Computed values

compound  case  theory  remark  electron energy at the peak of the ionization cross section [eV]
gaseous BiF3  name: bismuth trifluoride  binary-encounter-Bethe (BEB) theory on G0W0 levels//ωB97X-D3(BJ)  not checked against measurements  101
gaseous SnMeBr2  name: dibromo(methyl)tin  binary-encounter-Bethe (BEB) theory on G0W0 levels//ωB97X-D3(BJ)  not checked against measurements  59
gaseous In(OH2)  name: aquaindium  binary-encounter-Bethe (BEB) theory on G0W0 levels//ωB97X-D3(BJ)  not checked against measurements  60
gaseous Si(vinyl)F2  name: difluoro(vinyl)silicon  binary-encounter-Bethe (BEB) theory on G0W0 levels//ωB97X-D3(BJ)  not checked against measurements  86
gaseous HNC  name: hydrogen isocyanide  binary-encounter-Bethe (BEB) theory on G0W0 levels//ωB97X-D3(BJ)  not checked against measurements  82
gaseous InCl2(iPr-amd)  name: dichloro(N,N'-diisopropylacetamidinato)indium  binary-encounter-Bethe (BEB) theory on Hartree-Fock orbitals with an ωB97M-V threshold  not checked against measurements  78
gaseous SiH(NCO)  name: hydrido(isocyanato)silicon  binary-encounter-Bethe (BEB) theory on G0W0 levels//ωB97X-D3(BJ)  not checked against measurements  74
gaseous SiBrI2  name: bromodiiodosilyl radical  binary-encounter-Bethe (BEB) theory on G0W0 levels//ωB97X-D3(BJ)  not checked against measurements  54
gaseous In(CH2SiMe3)Cl2  name: dichloro(trimethylsilylmethyl)indium  binary-encounter-Bethe (BEB) theory on G0W0 levels//ωB97X-D3(BJ)  not checked against measurements  70
gaseous B(tBu)Cl2  name: (tert-butyl)dichloroborane  binary-encounter-Bethe (BEB) theory on G0W0 levels//ωB97X-D3(BJ)  not checked against measurements  72
gaseous MgMe(NH2)  name: amido(methyl)magnesium  binary-encounter-Bethe (BEB) theory on G0W0 levels//ωB97X-D3(BJ)  not checked against measurements  64
gaseous SnMe2Br  name: bromodimethyltin  binary-encounter-Bethe (BEB) theory on G0W0 levels//ωB97X-D3(BJ)  not checked against measurements  61